DFT results

Q: What does GGA-PBEsol give for palmierite-type strontium orthovanadate?
A: The calculated band gap is 3.61 eV.
In the lab, it shows an optical gap of 3.85 eV (rhombohedral, fundamental absorption boundary, optical absorption).

Q: What does HSE06@PBE give for BP (boron monophosphide) (P-6m2)?
A: The calculated band gap is 1.04 eV.
In the lab, BP (F-43m) shows a band gap of 2.1 eV.

Q: What does GGA-PBE give for CuGaSe2 (P4/mmm) (-1.5% uniaxial strain along [001])?
A: The calculated band gap is 0.00 eV.
Experimentally, unstrained CuGaSe2 (I-42d) has a band gap of 1.68 eV (bulk).

Task: estimate the LDA result for LaYAl2O6 (R32).
Answer: calculated band gap 4.57 eV

Q: What does optB88-vdW give for TiV2 (Fd-3m) (+1.5% strain applied along the [111] axis)?
A: The calculated band gap is 0.00 eV.

Task: estimate the GW (G0W0@PBE) result for marcasite FeS2 (Pnnm).
Answer: calculated band gap 0.81 eV

Task: estimate the GGA-PBE result for Zr2Rh2BiSb (R3m) (+0.5% strain applied along the [0001] axis).
Answer: calculated band gap 1.04 eV

Task: estimate the GW (G0W0@PBEsol) result for Ga2AlP3 (I-4m2) (biaxial ε∥ = -0.8%, (001) plane).
Answer: calculated band gap 2.23 eV